First-principles data

SnY<sub>5</sub>S<sub>4</sub> (I4/m, tetragonal) by PBEsol (remark: without LO-TO splitting) -> highest optical phonon frequency at Γ 289 1/cm
C54 TiSi2 (Fddd), Gd substituting for Ti, 1 in 12 by PBEsol -> density of states within about 0.4 eV of the Fermi energy 0.410 states/eV per atom, spin polarisation near the Fermi level -1.94 %, M<sub>tot</sub> per cell 7.138 μB, largest local magnetic moment (spin contribution) 6.898 μB
Rh<sub>2</sub>Mg<sub>2</sub>Sr(100) slab (P4/mbm, tetragonal), 3.9-Å-thick slab by r2SCAN -> γ<sub>surf</sub> 1.18 J/m2
Nb3N (Pnma), (100) surface, 5.5 Å film by r2SCAN -> γ<sub>surf</sub> 2.32 J/m2
Bi<sub>2</sub>ScS<sub>4</sub>Cl (C2/m, monoclinic) by PBEsol (remark: doubtful: it relaxed to a cell whose proportions differ from the given one's by over 8%) -> polycrystalline shear wave velocity 2.327 km/s, Debye temperature (elastic) 273.5 K
Pt3Al (Pm-3m), (311) surface, 3.5 Å film by PBEsol (remark: doubtful: the cells may differ in a second way, such as a distortion that only some of them made, so their differences needn't come from the stated change) -> electron work function 5.22 eV
alpha-tellurium(IV) oxide(100) slab (P4<sub>1</sub>2<sub>1</sub>2, tetragonal), 9.7-Å-thick slab by HSE03 -> calculated electronic band gap 3.80 eV; vs experiment: bulk TeO2 (P41212): optical gap = 3.5 eV
ZnCd<sub>5</sub>Se<sub>5</sub>Te (P3, trigonal), Cl dopant on a Se site (Cl<sub>Se</sub>) (site 2 of 3), 1 out of 15 by r2SCAN -> lattice parameter along the a axis 7.541 Å, cell parameter along the c axis 7.083 Å, average distance from the dopant site to its 4 nearest neighbors 2.799 Å, relative change in volume per atom 1.297 %
NbRbS<sub>3</sub>(010) slab (Cmc2<sub>1</sub>, orthorhombic), 12.2-Å-thick slab by PBEsol (remark: doubtful) -> electron work function 4.56 eV
Sn2Si3C2Ge3 (I-4m2), (100) surface, 7.5 Å film by PBEsol (remark: doubtful: the cells may differ in a second way, such as a distortion that only some of them made, so their differences needn't come from the stated change) -> electron work function 4.76 eV
IrCo5Al6 (Cmmm), (010) surface, 6.1 Å film by r2SCAN -> average nearest-neighbor distance 2.438 Å, z<sub>max</sub> − z<sub>min</sub> of the slab's atomic positions 4.244 Å, minimum nearest-neighbour distance 2.384 Å
Sn<sub>3</sub>AlZn<sub>4</sub>Sr<sub>2</sub> (C222, orthorhombic), Ga dopant on a Zn site (Ga<sub>Zn</sub>) (site 2 of 3), 1 out of 12 by r2SCAN -> density of states within about 0.4 eV of the Fermi energy 0.224 states/eV per atom